DFT results

Within HSE06, the point defect Au_Zn in wurtzite ZnO in P6_3mc, hexagonal (total spin moment of 1 μB in the +2 charge state and 0 μB in the +1 charge state) (remark: such barriers missed their lab check, and real ones can be far lower) is found to have a ΔEb for electron capture, q = +2 (classical, from potential energy curves along the configuration coordinate) of 1.05 eV, a ΔEb for e⁻ capture (Marcus), initial charge state +2 of 1.35 eV, a ΔEb for hole capture, q = +1 (classical, from potential energy curves along the configuration coordinate) of 0.11 eV and a Marcus activation energy for hole capture by the defect in charge state +1 of 0.11 eV.
Within HISS, the point defect N_O in rutile SnO2 in P4_2/mnm, tetragonal (total spin moment of 0 μB in the +5 charge state and 1 μB in the +4 charge state) (remark: it has rearranged away from the named sites; the same atoms are lower as another defect; an unsure charge correction; from an extrapolated curve; such barriers missed their lab check, and real ones can be far lower) is found to have a ΔEb for electron capture, q = +5 (classical, from potential energy curves along the configuration coordinate) of 0.34 eV.
B on C's site next to interstitial H in 4H-SiC in P63mc (on the quasi-cubic site of C, net spin 1 μB at charge -1 and 0 μB at charge -2) was studied in r2SCAN (remark: one charge is never the lowest (negative U); the pair isn't bound at some charges; one vibration describes it poorly; such barriers missed their lab check, and real ones can be far lower), where its ΔEb for electron capture, q = -1 (classical, from potential energy curves along the configuration coordinate) equals 0.20 eV.
Within DD-r²SCAN, Os on Cd's site in zinc-blende CdTe in F-43m (net spin 1 μB at charge +1 and 2 μB at charge 0) (remark: the spin is unsure; from an extrapolated curve; such barriers missed their lab check, and real ones can be far lower) is found to have a ΔEb for electron capture, q = +1 (classical, from potential energy curves along the configuration coordinate) of 0.52 eV and a ΔEb for hole capture, q = 0 (classical, from potential energy curves along the configuration coordinate) of 0.91 eV.
A C_O-V_O pair in monoclinic HfO2 (at O sites with 4 Hf neighbors (average 2.20 Å) and 3 Hf neighbors (average 2.08 Å), spin moment 0 μB in the 0 charge state and 1 μB in the -1 charge state) was studied in HSE06 (remark: from an extrapolated curve; such barriers missed their lab check, and real ones can be far lower), where its ΔEb for electron capture, q = 0 (classical, from potential energy curves along the configuration coordinate) equals 0.01 eV.
The point defect O_i in ordered Hf0.5Zr0.5O2 in Pc, monoclinic (total spin moment of 1 μB in the -1 charge state and 0 μB in the -2 charge state) was studied in DD-r²SCAN (remark: one charge is never the lowest (negative U); such barriers missed their lab check, and real ones can be far lower), where its ΔEb for electron capture, q = -1 (classical, from potential energy curves along the configuration coordinate) equals 0.69 eV and its ΔEb for e⁻ capture (Marcus), initial charge state -1 equals 0.92 eV.
A Sb_Si-Si_i pair in diamond cubic Si in Fd-3m, cubic (total spin moment of 1 μB in the 0 charge state and 0 μB in the -1 charge state) was studied in r2SCAN (remark: it has rearranged away from the named sites; such barriers missed their lab check, and real ones can be far lower), where its ΔEb for electron capture, q = 0 (classical, from potential energy curves along the configuration coordinate) equals 0.29 eV, its ΔEb for e⁻ capture (Marcus), initial charge state 0 equals 0.21 eV and its Marcus activation energy for hole capture by the defect in charge state -1 equals 2.08 eV.
Within r2SCAN, the point defect Au_Zr in monoclinic ZrO2 (total magnetic moment 1 μB for q = +2 and 0 μB for q = +1, metastable configuration at q = +1) (remark: one charge would lose its carrier to a band; the host also self-traps holes; from an extrapolated curve; such barriers missed their lab check, and real ones can be far lower) is found to have a ΔEb for hole capture, q = +1 (classical, from potential energy curves along the configuration coordinate) of 0.32 eV and a Marcus activation energy for hole capture by the defect in charge state +1 of 0.34 eV.
A B_Ga-Li_Ga pair in hexagonal GaN (total spin moment of 1 μB in the -1 charge state and 0 μB in the -2 charge state) was studied in HISS (remark: such barriers missed their lab check, and real ones can be far lower), where its ΔEb for electron capture, q = -1 (classical, from potential energy curves along the configuration coordinate) equals 0.46 eV, its ΔEb for e⁻ capture (Marcus), initial charge state -1 equals 0.44 eV and its Marcus activation energy for hole capture by the defect in charge state -2 equals 0.21 eV.
Within HISS, Cu on Ti's site in rutile TiO2 in P42/mnm (net spin 1 μB at charge -2 and 0 μB at charge -3) (remark: the carrier changes its orbital on the way; depends on the cell's size; the host also self-traps holes; from an extrapolated curve; such barriers missed their lab check, and real ones can be far lower) is found to have a ΔEb for hole capture, q = -3 (classical, from potential energy curves along the configuration coordinate) of 1.82 eV.
The point defect Ni_La in hexagonal La2O3 (total spin moment of 1 μB in the -2 charge state and 0 μB in the -3 charge state) was studied in HSE06 (remark: it has rearranged away from the named sites; a lower electronic state was found; the carrier changes its orbital on the way; such barriers missed their lab check, and real ones can be far lower), where its ΔEb for electron capture, q = -2 (classical, from potential energy curves along the configuration coordinate) equals 0.12 eV and its ΔEb for e⁻ capture (Marcus), initial charge state -2 equals 0.07 eV.
The point defect Ni_Al in α-Al2O3 in R-3c, rhombohedral (total spin moment of 1 μB in the 0 charge state and 2 μB in the -1 charge state) was studied in HSE06 (remark: the carrier changes its orbital on the way; from an extrapolated curve; such barriers missed their lab check, and real ones can be far lower), where its ΔEb for hole capture, q = -1 (classical, from potential energy curves along the configuration coordinate) equals 0.17 eV.